cubic boron nitride, vanadium incorporated on the B sublattice, charge +1, spin 1/2, about D2d symmetry, nucleus: B with 4 N at 1.55 to 1.57 Å, 4.44 Å from the atom with the most spin, mean of 8 alike by PBEsol on HSE06 geometries (remark: not a gapped ground state in this method) -> isotropic ¹¹B hyperfine coupling a 0.30 MHz, axial ¹¹B hyperfine coupling b (A∥ = a + 2b) 0.28 MHz, quadrupole coupling eQVzz/h of ¹¹B -0.17 MHz, net spin on the atom (in its Voronoi cell) 0.000 electrons